Simulation summary

HSE06 ΔSCF on r²SCAN+rVV10 geometries gives a surface Hf atom (bonded to 4 O, and to N of the adsorbate; 0.6 Å below the adsorbate-free surface's top heavy atom) beside intact adsorbed SiMe3(NMe2) on clean monoclinic HfO2(001) slab (0.95 nm⁻² coverage) (remark: its lab check passed, but had no case like this; the surface is metastable, as it has a lower form; a bond of the surface opens; less sure for a transition metal in a compound) a Hf 4f7/2 relative binding energy (substrate line set to zero) of 0.06 eV.